r2SCAN+rVV10 gives NH$_{3}$ on α-cristobalite SiO$_{2}$(101) with 4.9 Si-H/nm² (adsorbed as the whole molecule, 0.61 per square nanometre) a net Bader charge on the adsorbate of 0.01 e and a vacuum level shift on adsorption of -0.18 eV.
r2SCAN+rVV10 gives the reaction Al-O + HF → Al-F + H-O of one molecule with one Al-O bond in a-Al$_{2}$SiO$_{5}$ (attack at Al in 4-fold O coordination, leaving O attached to 1 Si and 1 Al with a bond angle of 121°, at one 1.72 Å bond selected for a low-energy TS) (remark: this method missed its lab check on reaction energies; a learned potential made the glass; other bonds change too; the search is unsure in glasses with a metal; the attacked bond doesn't fully break) a reaction energy (from the free gas and the empty glass, negative if favourable) of -1.63 eV.